Simulation summary

Ti8CoPd3 (P4/mmm) by r²SCAN => elastic stiffness C11 243 GPa, elastic stiffness C12 86.5 GPa, elastic stiffness C13 126 GPa, elastic stiffness C33 179 GPa, elastic stiffness C44 87.4 GPa, elastic stiffness C66 69.2 GPa
In2TeSe2 (I4_1md, tetragonal) by r²SCAN+rVV10 => EFG tensor eigenvalue Vzz for In -8.90 ×10²¹ V/m², EFG asymmetry parameter η at the In site 0.38, magnitude of the In quadrupole coupling constant 166 MHz, highest zero-field quadrupole resonance frequency of the In nuclei 27.4 MHz, EFG tensor eigenvalue Vzz for Te -55.4 ×10²¹ V/m², EFG asymmetry parameter η at the Te site 0.24
Pt3Sn (P6_3/mmc, hexagonal) by r²SCAN => mean atoms-in-molecules (AIM) charge on Pt -0.41 e, mean atoms-in-molecules (AIM) charge on Sn 1.23 e
Nb9Pt4Ge (I4/mcm) by r²SCAN => absorptive part of the interband relative permittivity at 3 eV 20, absorptive part of the interband relative permittivity at 5 eV 13
Sr2AlPaO6 (P21/c) by r²SCAN with spin–orbit coupling => spin splitting of the valence band 0.00 meV, valence-band spin-splitting constant 0.00 eV Å, CB spin splitting 0.00 meV, SOC-induced spin-splitting parameter α (conduction band) 0.00 eV Å
Zr2SiAsTe2 (P-4m2, tetragonal) by r²SCAN+rVV10 => ρλ along the worst axis 234 ×10⁻¹⁶ Ω m²
Nb2IrSe6 (C2/m, monoclinic) by r²SCAN+rVV10 => mean atoms-in-molecules (AIM) charge on Ir 0.06 e, mean atoms-in-molecules (AIM) charge on Nb 1.69 e, mean atoms-in-molecules (AIM) charge on Se -0.57 e
Pd3PtS4 (P4_2/m, tetragonal) by r²SCAN shifted to the HSE06 gap => theoretical absorption onset relative to the band gap 0.41 eV, E_onset (direct absorption, α = 10/μm) 1.66 eV, direct-transition absorption coefficient α(589 nm) 28 per μm, limiting efficiency of a 0.5-micrometre-thick solar cell based on the direct absorption spectrum 20.0 %
Y2MgIr4Si3 (P-4m2) by r²SCAN => N(EF) 0.59 per eV per atom
perovskite TmMnO3 by r²SCAN+U => B/G 2.30, longitudinal wave velocity 5.94 km/s, transverse sound velocity 3.12 km/s, vm 3.49 km/s, Debye temperature (ΘD) 467 K, minimum phonon thermal conductivity 1.4 W/m·K
AgVF5 (C2/c, monoclinic) by r²SCAN+U => closest V–F contact distance 1.77 Å, closest Ag–F contact distance 2.40 Å
BaSc4O6 (Cmcm, orthorhombic) by r²SCAN => N(EF) 0.40 per eV per atom